1. rhombohedral InGaZnO4 (R3m) with Se substituting for 2.78% of the O (1.4×10²¹ dopants per cm³), crystal with Ga and Zn in separate layers, periodic array of neutral dopants, site beside 1 Ga and 3 Zn, at the undoped r2SCAN lattice, site symmetry m, no spin-orbit coupling: LAK on r²SCAN geometries (remark: not checked against measurements; another form is close in energy, and other methods may prefer it; the valence band edge is ill-defined) calculated mean energy of the Se p level in the gap (above the valence band edge) 0.27 eV, calculated bottom of the Se p level in the gap (above the valence band edge) 0.04 eV, calculated top of the Se p level in the gap (above the valence band edge) 0.49 eV, filling of the Se p level in the gap 100 %, share on Se of the Se p level in the gap 31 %